Calculated properties

Q: What does rev-vdW-DF2//r2SCAN+rVV10 give for (cyclopentadienyl)tris(dimethylamido)hafnium adsorbed on a full inhibitor layer of 3-hexyne (bound by hexyne → C6H9* + ½ H2; 2.7 per nm²), less one molecule per cell, on clean (111) facet of Cu (slab cell with a surface area of 1.48 nm²) (remark: not checked against measurements)?
A: The molecular adsorption energy, E(surface + molecule) − E(surface) − E(molecule) is -0.84 eV.

Q: What does ωB97M-V//ωB97X-D3(BJ) give for the gas-phase protolysis Ir(EtCp)(chd) + HCl → Ir(chd)Cl + EtCpH (EtCpH: 1-ethylcyclopentadiene, chd: 1,3-cyclohexadiene)?
A: The κ$_{Eckart}$ (highest TS, 100 °C) is 1, the κ$_{Eckart}$ (highest TS, 200 °C) is 1, the κ$_{Eckart}$ (highest TS, 300 °C) is 1 and the κ$_{Eckart}$ (highest TS, 400 °C) is 1.

Task: estimate the HSE06 on r2SCAN geometries result for a Zn atom (bonded to 4 O; 3.84 Å from the defect) at an O vacancy (charge 0; the missing O was bonded to 1 In, 1 Ga and 2 Zn; nearest metals Ga at 1.7 Å, In at 1.9 Å, Zn at 2.4 Å, Zn at 2.9 Å and Zn at 2.9 Å) in amorphous InGaZnO_x (In/Ga/Zn molar ratio 3/1/2) (remark: such values missed their lab check; a learned potential made the glass; includes a lasting rearrangement of the glass).
Answer: zinc-67 quadrupolar coupling C_Q 22.9 MHz

Task: estimate the rev-vdW-DF2 with HSE06 band edges result for P on O's site in HfSiO4 (I41/amd) (with the pure elements as reservoirs) (remark: not checked against measurements).
Answer: formation energy with the Fermi level at midgap 9.07 eV and most stable charge state with the Fermi level at midgap 0.00 e

Task: estimate the r²SCAN result for an O atom (bonded to 2 In and 1 Zn; 2.56 Å from the defect) at interstitial H (charge -1; as a hydroxyl; nearest metals In at 2.5 Å, In at 2.5 Å, In at 2.8 Å, Zn at 2.8 Å and In at 3.0 Å) in amorphous InGaZnO$_4$ quenched at 270 K/ps (remark: not checked against measurements; a learned potential made the glass; metals trap two of the electrons, and in HSE06 such forms are almost never as stable as charge +1; without the cell's charged background, about 0.2 eV higher per unit of positive charge; with the core hole its sign may differ).
Answer: O 1s binding energy shift in the initial-state approximation, relative to the O mean in the pristine film -1.15 eV and O 1s BE shift (initial state only, same atom, defective minus pristine) -0.33 eV

Task: estimate the PBEsol + non-self-consistent spin-orbit coupling on rescaled r2SCAN geometries result for a freestanding 0.7-nm-thick (110)-oriented thin film of Ta (Im$\bar{3}$m, #229) (slab of 3 atomic layers, ordered O adlayer (6.5 atoms/nm²) on the top surface, 300 K, transport along [001]) (remark: not checked against measurements).
Answer: G$_{ball}$/W 9.76 G₀/nm, conductance per unit cross-section in the ballistic limit 1.09 ×10¹⁵ S/m², ratio of ballistic conductance per cross-sectional area to that of the bulk 0.583, CRTA conductivity divided by the bulk value at identical τ 0.401 and G$_{bal}$/G$_{bal}$,clean along the same crystal direction 0.598

Task: estimate the PBEsol (partly with r2SCAN force constants) + T-matrix and Boltzmann transport result for Al-site Na in zinc-blende AlP (1×10²⁰ cm⁻³ of defects in the -2 charge state, neglecting phonon-carrier scattering) (remark: the same calculation in r2SCAN missed its lab check on dopants that give free carriers; the defect's scattering is probably a little low).
Answer: loss of lattice thermal conductivity (LTC) at 300 K 54 % and additional thermal resistivity at 300 K 14 m K/kW

Q: What does RPBE give for a single Ru adatom on Co(0001) with a quarter monolayer of O (remark: not checked against measurements; functionals disagree on its spin; the added element's arrangement is assumed)?
A: The activation energy for adatom hopping along the easiest direction is 0.236 eV.

Q: What does r²SCAN give for Sn-alloyed polar Pca2₁ Hf$_{0.5}$Zr$_{0.5}$O$_2$ with Sn on 6.25% of cation sites (mechanically free, single Hf$_{15}$Zr$_{15}$Sn$_2$O$_{64}$ SQS, monodomain, long axis as 1, polarization as 3, sign of P taken from the fluorite reference) (remark: not checked against measurements)?
A: The elastic constant C$_{44}$ is 90 GPa, the elastic constant C$_{55}$ is 79 GPa and the elastic constant C$_{66}$ is 124 GPa.

Task: estimate the r2SCAN + Landauer transport result for intergranular Ta in hcp Ru (Σ7 (0001) twist boundary) (replacing Ru, 2.26 solute atoms per nm²) (remark: this method missed its lab check on pure metals' clean boundaries; the solute changed the boundary's structure; may not be converged).
Answer: Δγ$_{GB}$ (specific resistance change from the clean GB) 0.080 fΩ m², area-specific resistance 0.708 fΩ m², mean electron reflection probability 54.4 % and ballistic Landauer conductance per unit area 0.7689 ×10¹⁵ S/m²

Task: estimate the rev-vdW-DF2 result for Al(CH3)3 on a clean IrO$_2$(110) slab (intact molecule, surface coverage 0.83 nm^-2) (remark: the same calculation in r2SCAN+rVV10 missed its lab check; the thin slab distorts; at best metastable, as a reacted form is lower in r2SCAN+rVV10).
Answer: E(adsorbate/surface) − E(surface) − ½E(Al2Me6) -1.50 eV

Task: estimate the ωB97M-V//r2SCAN+rVV10 result for PhSH adsorbed on α-cristobalite SiO2(101) with 4.9 single silanols per nm² (intact molecule, surface coverage 0.61 nm^-2) (remark: the same calculation in r2SCAN+rVV10 missed its lab check).
Answer: energy of adsorption, negative when adsorption is favorable -0.74 eV

Q: What does ωB97M-V/SMD//B3LYP-D4 give for the aqueous cleavage of the Nb-O bond of NbO(OH)2-ONbO(OH)2 (a cluster model of Nb2O5) by F⁻ (3 further explicit waters, etchant at 1 mol/L, a path on which the metal first binds the new group) (remark: this method missed its lab check; includes the metal's uptake of water; the metal may hold too few waters; forms with a further bridge, which can be much lower, were left out)?
A: The Gibbs free energy of the reactant complex relative to the separated reactants at 25 °C is -2.5 kJ/mol, the free energy of the Nb–F bond-forming transition state TS1 relative to the isolated reactants at 25 °C is 9.7 kJ/mol, the Gibbs free energy of the intermediate (bond intact, new non-water ligand on the metal) relative to the separated reactants at 25 °C is -38.1 kJ/mol, the ΔG(isolated reactants → transition state 2) for cleavage of the Nb–O bond at 25 °C is 14.2 kJ/mol and the free energy of the product complex with respect to the isolated reactants at 25 °C is -6.7 kJ/mol.

Q: What does r²SCAN give for Ce-alloyed polar Pca2₁ Hf$_{0.5}$Zr$_{0.5}$O$_2$ with Ce on 6.25% of cation sites ((111) epitaxial film, biaxial strain of -3%, alloy modelled by one Hf$_{15}$Zr$_{15}$Ce$_2$O$_{64}$ SQS, spatially uniform switching where the spacer layers turn polar and the polar layers turn into spacers) (remark: not checked against measurements)?
A: The energy barrier for polarization reversal is 14.6 meV per formula unit, the energy of the switched state relative to the initial state, with the dopant sites unchanged is -1.6 meV per formula unit and the c-axis spontaneous polarization, half the polarization change on switching is 52.5 μC/cm2.

Task: estimate the DD-RSH-CAM result for interstitial Ru in C (Fd-3m) (remark: a lower state may be missing; not converged with the cell's size; this method missed its lab check on levels).
Answer: emission FWHM at 300 K for electron capture in charge state +1 0.28 eV

Q: What does optB88-vdW//rev-vdW-DF2 give for dissociation of adsorbed Si$_2$H$_6$ into 2 adsorbed SiH$_3$ on Mo(110) at a F precoverage of 10.7 nm⁻² (lateral cell area: 1.12 nm²) (remark: the same calculation in rev-vdW-DF2 missed its lab check on clean surfaces' barriers; the layer rearranges into a higher form than its reference, and a lower one may exist; an adsorbed state may be short-lived; it may split as it lands; the layer has a lower arrangement that the search missed; only an estimate, as no saddle converged; further bonds break past the saddle)?
A: The forward barrier E$_a$,fwd, referenced to the adsorbed reactant is 0.56 eV.